r²SCAN+rVV10 gives the reaction Zn-O + H2O → Zn-OH + H-O of one molecule with one Zn-O bond in amorphous ZnSnO3 network (at one 2.06 Å bond picked as typical, with the attacked Zn bonded to 4 O, and the leaving O to 3 Zn and 1 Sn at angles of 86°, 109° and 118° to the bond, with the molecule beside it, before it reacts) (remark: a learned potential made the glass; other bonds change too) a Bader charge on the attacked Zn atom of 1.30 e, an AIM charge on the departing oxygen atom of -1.29 e, a Bader charge q of the O from the incoming molecule of -1.35 e and a Bader charge on the transferred H atom of 0.65 e. r2SCAN predicts that a Si vacancy with added H near the interface of SiO2 on Si(001) (model 2) (at a depth of 2.7 Å in the Si from interface 1) (remark: one site in one model; includes a wider rearrangement of the stack; not checked against measurements) has a dissociation energy for release of a free H atom, defect charge q = +1 in both initial and final states of 2.83 eV, a dissociation energy for release of a free H atom, defect charge q = 0 in both initial and final states of 2.99 eV, a dissociation energy for release of a free H atom, defect charge q = -1 in both initial and final states of 2.98 eV, a binding energy relative to an isolated H atom with the Fermi level at the Si valence band maximum (positive = bound) of 2.99 eV, an energy required to remove H as a free atom with E_F at the center of the Si bandgap of 2.98 eV and a H detachment energy to a free atom (electron chemical potential at the Si conduction band bottom, positive if bound) of 2.98 eV. r²SCAN+rVV10 gives a 6-atom Sb cluster adsorbed on H-passivated Si(100)-2×1, one H bonded to every dimer atom (lowest-energy non-flat-lying structure) a shortest Sb-Sb bond length in the cluster of 2.84 angstrom, a min. distance to a surface hydrogen atom of 2.74 angstrom, a Bader net charge on the supported cluster (positive = electron-deficient) of 0.10 e, a m_s of the cluster (Hirshfeld, net) of 0.0 μ_B and an adhesion energy relative to the free cluster frozen in its supported geometry (positive = bound) of 0.83 eV. r²SCAN+rVV10//rev-vdW-DF2 gives the reaction Al(N(CH3)2)2Cl* → Al(N(CH3)2)Cl* + N(CH3)2* on Al-terminated NiAl(100) (remark: this method puts whole depositions too far uphill) a reaction energy with each species adsorbed separately of 0.07 eV. ωB97X-D3(BJ) predicts that the gas-phase abstraction by O from Ir(N,N'-dimethylacetamidinate)(CO)2, giving Ir(CH3NC(CH2)NCH3)(CO)2 + OH (Me-amd: N,N'-dimethylacetamidinate) has an entropy change of the reaction at 298 K and 1 bar of 20.3 J/(mol K) and a zero-point energy correction to the reaction enthalpy of -13.4 kJ mol⁻¹. r2SCAN gives migration of the Br interstitial in NiSi (nickel monosilicide) (space group No. 62) (Br on the Si site with that atom kicked out in the ground state, at the highest saddle point for 3D diffusion, where Br has 3 Ni and 3 Si neighbors and host Si is off-lattice) a Br Bader charge of -0.63 e and a bromine atomic volume V from Bader partitioning of 17.5 Å^3. HSE06 on r²SCAN geometries gives an In atom (bonded to 5 O; to 6 O without the defect; 2.32 Å from the defect) at an O vacancy (charge 0; the missing O was bonded to 4 In; nearest metals In at 1.9 Å, In at 2.3 Å, In at 2.5 Å, In at 2.7 Å and Zn at 3.1 Å) in a-In-Zn-O (cation ratio In:Zn = 5:1) (remark: such values missed their lab check, which had only other elements; a learned potential made the glass; it may ionize in a larger cell) a ¹¹⁵In nuclear quadrupole coupling constant (C_Q) of 223 MHz. DD-PBE0 on HSE06 geometries gives the N_{i}-B_{Al} associate in 2H-aluminum nitride (q = 0, S = 1/2, approximate Cs symmetry) a sum of Al atomic spin populations of 0.06 electrons, a sum of B atomic spin populations of 0.00 electrons and a sum of N atomic spin populations of 0.95 electrons. a mean-field microkinetic model on rev-vdW-DF2 (worse than guessing on published processes) predicts that the thermal TiSi ALD cycle Ti(C6H6)2/purge/SiH3CH3/purge on Si-terminated TiSi(210) (axes b < c < a) (doses: 10 Pa for 2 s then 100 Pa for 10 s, with 5 s purges) (remark: this model missed its lab check; the model has no sink for the precursor's carbon, so any that stays limits growth; no growth of TiSi, with solid C favoured; that may be false, as this functional puts deposition too far uphill) has a net Si deposition per ALD cycle at 100 °C of 0.021 atoms/nm² and a net Ti deposition per ALD cycle at 100 °C of 0.00 atoms/nm². harmonic transition-state theory on RPBE//rev-vdW-DF2 predicts that the loss of one H atom from adsorbed Ir(CH2CHCH2)3 to the Ir(111) surface, leaving Ir(CH2CHCH2)2(CH2CHCH)* and H*, at a CH2CHCH2 precoverage of 3.1 per nm² (simulation cell of 1.61 nm² in the surface plane) (remark: the barrier may be far too high, as the path may not begin at the reactant's lowest pose; any barrier to entering the layer is left out; may be too fast, as any rise to the separated fragments isn't counted) has a common logarithm of the reaction probability per surface collision from the gas phase at 300 °C, layer blocking not included of -25.0. optB88-vdW//rev-vdW-DF2 gives BH3 on Rh(211) precovered with C5HF6O2 (hfac) at 1.7 per nm² (1.78 nm² cell, hfac: hexafluoroacetylacetonate) (remark: the same calculation in rev-vdW-DF2 missed its lab check on clean surfaces; the layer has a lower arrangement that the search missed; the search may have missed a lower arrangement of the layer; the clean surface's cell may differ in width) a change in adsorption energy relative to the clean surface (positive = weaker binding) of 0.03 eV. r²SCAN+rVV10 predicts that an isolated Ge adatom on Ta(110) (remark: not checked against measurements) has an energy of adsorption from the free atom (negative for stable adsorption) of -5.197 eV. r²SCAN on r²SCAN+rVV10 geometries gives a free-standing (100) film of 6 cation layers cut from polar orthorhombic (Pca21) HfO2 (polar axis c, with 1 × (3 O replaced by 2 N) on each face per 25 Å² cell) (remark: not checked against measurements; the bare film is only metastable) a reaction energy ΔE of the bare slab with NH3, giving off H2O, per 3 O removed and 2 N incorporated (ΔE < 0 favourable) of 5.402 eV. r2SCAN gives an In atom (bonded to 6 O; 3.80 Å from the defect) at an O vacancy holding two H (charge +2; as one H on metal and a hydroxyl; the missing O was bonded to 2 In and 1 Ga; nearest metals In at 2.0 Å, In at 2.1 Å, Ga at 2.8 Å, Ga at 3.0 Å and Ga at 3.4 Å) in amorphous In-Ga-Zn-O (In:Ga:Zn = 3:2:1) (remark: such values missed their lab check, which had only other elements; a learned potential made the glass) a ¹¹⁵In nuclear quadrupole coupling constant (C_Q) of -126 MHz and an EFG asymmetry parameter η of 0.22. HSE06 gives the point defect O_{Se} in Ge4Se3S (space group No. 2) (ordered alloy, Wyckoff position 2i, coordinated by 3 Ge at an average distance of 2.56 Å) (remark: a charge may not be stable) a (0/2-) transition level above the valence band of 1.42 eV and a (0/2-) transition level below the conduction band of 0.05 eV. r²SCAN+rVV10//rev-vdW-DF2 gives solid CuTi2(OiPr)9Cl (molecular solid crystallizing in P-1, primitive cell containing 2 formula units) (remark: the same calculation in rev-vdW-DF2 missed its lab check on differences between like compounds) a magnitude of the static lattice energy (vibrations neglected) of 176.3 kJ mol⁻¹ and an estimated sublimation enthalpy ΔH_sub at 298 K (static ΔE_sub − 2RT) of 171.3 kJ mol⁻¹. r2SCAN predicts that vacancy-assisted Sb migration in TiRu (space group No. 221) (occupying the Ti lattice site, associated with a missing Ti atom) (remark: not checked against measurements) has a solute–vacancy binding energy (positive = attractive) of 0.34 eV. r2SCAN gives the H_{i}-Se_{S} associate in molybdenite (molybdenum(IV) sulfide) (space group No. 194) (2H, exp. lattice, Q = 0, C1 point symmetry) a H–S bond length at the defect of 1.398 angstrom and a net μ_spin of 1 μ_B. optB88-vdW//rev-vdW-DF2 predicts that the reaction Al(iPr-amd)(C2H5)* → Al(C2H5)* + iPr-amd* on Al-terminated Ni2Al3(10-11) (iPr-amd: N,N'-diisopropylacetamidinate) (remark: this method puts whole depositions too far uphill) has a reaction energy with each species adsorbed separately of -0.02 eV. ωB97M-V//r²SCAN+rVV10 gives the reaction Hf(CF3COO)3* + F* → Hf vacancy + HfF(CF3COO)3(g) at a top Hf atom (originally bonded to 6 F; already out on the surface, 6.3 Å from its lattice site) on fluorinated monoclinic HfO2(-111), with 18.3 F per nm² (in a rebuilt form of the surface, 1.31 nm² cell) (remark: not checked against measurements; includes a rearrangement of the surface; the surface has many rebuilt forms, and lower ones may exist; the surface is metastable, as it has a lower form) an etch product desorption energy of 4.21 eV. r2SCAN gives an In dangling-bond defect (two In–As back bonds, one In–O) in the interfacial region of Al2O3 on In-terminated InAs(001) (0.7 Å into the InAs from interface 2, the lower cation-terminated (001) face of InAs against Al2O3, total charge +1, reaction: In-H + H on an anion → bare In + H2) (remark: one path at one site in one model; only H's modes are counted, with one too many at the saddle; not checked against measurements) a zero-point energy correction to the forward activation energy, with hydrogen of -0.069 eV, a ZPE correction to the forward barrier (D) of -0.049 eV, a ZPE correction to the reverse activation energy (H) of -0.010 eV, a ZPVE correction to the reverse reaction barrier with D of -0.007 eV, a zero-point vibrational energy (ZPVE) correction to the energy of reaction, with H of -0.059 eV and a ZPE correction to ΔE_rxn with D in place of H of -0.042 eV. rev-vdW-DF2//r²SCAN+rVV10 gives the etch step (*Ge)2GeF2 + HCl(g) → (*Ge)GeClF2 + *GeH (HCl breaking the Ge-Ge back bond; once the site has reacted with 1 F2) on (111) surface of germanium with one F atop every top-layer Ge atom (lateral cell area of 1.25 nm²) (remark: r2SCAN+rVV10 missed its lab check on barriers; an adsorbed atom starts beneath the surface; other bonds change too) a ΔE‡ relative to the adsorbed state of 0.85 eV, an E_TS relative to the separated reactants of 0.65 eV, a reverse reaction barrier of 0.59 eV and a largest cumulative energy rise between any state and a later one on the reaction pathway of 0.85 eV. ωB97M-V//ωB97X-D3(BJ) predicts that the gas-phase dissociation NbPhCl4⁺ → NbPhCl3⁺ + Cl (remark: not checked against measurements) has a ΔE of dissociation at 0 K of 1.52 eV. PBEsol ΔSCF on r²SCAN+rVV10 geometries gives a surface Au atom (bonded to 9 Au, and to Si of the adsorbate; 0.2 Å above the adsorbate-free surface's top heavy atom) beside the adsorbed product of the step SiMe3(NMe2) → SiMe3* + NMe2* on clean (111) surface of gold (0.86 nm⁻² coverage) (remark: its lab check passed, but had no case like this; the real surface's full reconstruction is left out; the product may have lower forms) a binding energy of the Au 4f7/2 photoemission line (zero at the Fermi level, calibrated using one measured line) of 84.17 eV and an Au 4f7/2 chemical shift referenced to the substrate's own Au 4f7/2 line of 0.23 eV.